Computed values

crystal; system; method; remark; bond distance R(Rh–H) [Å]; shortest Rh–Rh bond [Å]; longest Rh-Rh bond distance [Å]
pristine rhodium (111) substrate; "surface Rh atom (bonded to 2 H and 9 Rh; 0.1 Å above the adsorbate-free surface's top heavy atom; one of 2 alike) beside reacted Si2H6 (split into H2Si2 (on Rh) and 4 × H (on Rh)), 1.01 nm⁻² coverage"; r2SCAN+rVV10; other products may be lower; 1.86; 2.64; 2.73